Computed values

| compound | symmetry | theory | volume [Å3/atom] |
|---|---|---|---|
| hexagonal La₃O₈ | P6̄2m | r2SCAN meta-GGA | 18.1 |